Simulation summary

Q: What does r2SCAN on r2SCAN+rVV10 geometries give for the adsorbed product of the step Si2Cl6 → SiCl3* + SiCl3* (SiCl3 = trichlorosilyl) on bare AlN(10-10) (coverage 1.08 per nm²) (remark: the product may have lower forms)?
A: The shift of the vacuum level by the adsorbate (relative to the adsorbate-free surface) is 0.42 eV.

Q: What does r2SCAN+rVV10 give for the band of the Ga-N stretch of N bonded to two C and Ga (mixed with the antisymmetric Ga-N stretch of N bonded to three Ga and Si; one mode per cell) at the reacting site after the step SiMe3(NMe2) → SiMe3* + NMe2* on bare GaN(10-10) surface (simulation cell of 1.0 nm²) (remark: the product may have lower forms)?
A: The harmonic wavenumber is 549 cm-1 and the harmonic wavenumber with D in place of H is 495 cm-1.

Task: estimate the HSE06 ΔSCF on r2SCAN+rVV10 geometries result for a Cl atom (bonded to Mo; one of 4 alike) of intact adsorbed MoOCl4 on HfO2(-111) (monoclinic, fluorinated, F coverage 18.3 nm⁻²) (adsorbed at an areal density of 0.76/nm²) (remark: not checked against measurements; the surface is metastable, as it has a lower form).
Answer: core-level Cl 2p3/2 binding-energy shift (relative to Cl bonded to Mo in gaseous MoOCl4) -1.15 eV

Task: estimate the one-shot HSE06 on r2SCAN+rVV10 orbitals and geometries result for a vacuum-separated HfO2 (111) slab containing 6 cation planes and constructed from the non-centrosymmetric orthorhombic structure (space group Pca2_1) (polar c axis, 1 OH⁻ and 1 H⁺ on the positive and negative faces respectively, doping 2 Al_Hf and 1 O vacancy per 45 Å², dopants in the slab center) (remark: not checked against measurements; the doped film is only metastable).
Answer: solution energy (taking up corundum and giving off monoclinic HfO2) 1.349 eV per Al